First-principles data

Crystal & Space group & Case & Functional & Result \\
\hline
SrBeSbH & No. 156 & under uniaxial strain of -3% in the [0001] direction & PBEsol & E$_{strain}$ 3.818 meV per atom; longitudinal stress in uniaxial tension (+) or compression (−) -2.181 GPa \\
9R-BaRuO$_3$ & No. 166 & [1$\bar{1}$00]–[11$\bar{2}$0] shear strain: +5.4% & PET-OMat-S (machine-learned potential) & E$_{strain}$ 5.973 meV per atom; shear stress 2.529 GPa \\
ordered Mg$_{0.5}$Cd$_{0.5}$S$_{0.5}$Se$_{0.5}$ & No. 160 & -1.5% (0001) biaxial strain & PBEsol+D3 & E$_{strain}$ 3.525 meV per atom; direction-averaged in-plane stress σ$_{ip}$ (positive for tension) -1.449 GPa \\
In4GaAs4Sb & I-4m2 & +1.5% biaxial strain in the (001) plane, other dimensions held & PET-OMAD-S (machine-learned potential) & E$_{strain}$ 4.352 meV per atom; direction-averaged in-plane stress σ$_{ip}$ (positive for tension) 1.572 GPa \\
ordered In$_{0.6}$Ga$_{0.4}$P$_{0.8}$Sb$_{0.2}$ & No. 160 & -0.8% (0001) biaxial strain & N12 & E$_{strain}$ 1.469 meV per atom; direction-averaged in-plane stress σ$_{ip}$ (positive for tension) -1.127 GPa \\
chalcopyrite CuInS2 & I-42d & +1% biaxial strain in the (001) plane & r²SCAN & E$_{strain}$ 0.938 meV per atom; direction-averaged in-plane stress σ$_{ip}$ (positive for tension) 0.707 GPa \\
Cu2GeS2Te & Imm2 & +2% uniaxial strain along [010], other dimensions held & r2SCAN-L & E$_{strain}$ 2.216 meV per atom; longitudinal stress in uniaxial tension (+) or compression (−) 2.119 GPa \\
In2O3 & Pbcn & +3% biaxial strain in the (010) plane & PET-OMat-S (machine-learned potential) & E$_{strain}$ 17.56 meV per atom; direction-averaged in-plane stress σ$_{ip}$ (positive for tension) 6.803 GPa \\
Ag$_8$SF$_6$ & No. 148 & (10$\bar{1}$0) in-plane biaxial strain of +1.5%, no out-of-plane cell relaxation & r2SCAN+rVV10 & E$_{strain}$ 3.386 meV per atom; direction-averaged in-plane stress σ$_{ip}$ (positive for tension) 2.238 GPa \\
Zn2SeTe & P-4m2 & +1% uniaxial strain along [001] & PBEsol & E$_{strain}$ 0.227 meV per atom; longitudinal stress in uniaxial tension (+) or compression (−) 0.455 GPa \\
RbCO$_3$ & No. 167 & -3.6% (11$\bar{2}$0) biaxial strain & r2SCAN+SOC & E$_{strain}$ 3.478 meV per atom; direction-averaged in-plane stress σ$_{ip}$ (positive for tension) -0.783 GPa \\
MgTiIrGa & No. 216 & uniaxial strain ∥ [111]: +2%, transverse dimensions constant & r²SCAN & E$_{strain}$ 5.184 meV per atom; longitudinal stress in uniaxial tension (+) or compression (−) 5.684 GPa \\